Calculated properties

When the (10-2) facet of monoclinic As<sub>2</sub>S<sub>3</sub>O<sub>12</sub> in P2<sub>1</sub>/c (top layer O, then a half layer of O and O, from the bulk band edges) is calculated with HSE06, the VBM depth below vacuum is 9.62 eV. When the (100) facet of monoclinic MnSiO<sub>3</sub> in P2<sub>1</sub>/c (top layer a half layer of Mn, then 2 O, O and Si, from the bulk band edges) is calculated with r2SCAN+U, the VBM depth below vacuum is 4.14 eV. When the (010) facet of triclinic KPrS<sub>2</sub>O<sub>8</sub> in P-1 (top layer O, then O and K, from the bulk band edges) is calculated with r2SCAN (remark: 4f levels left out), the VBM depth below vacuum is 7.56 eV. We ran r2SCAN on a dilute Sn solute in La4Rh3 in I-43d (remark: it replaces Rh) and found that its solution energy E<sub>sol</sub> at solute saturation is 0.87 eV and its volume change is 17.1 Å³ per solute atom.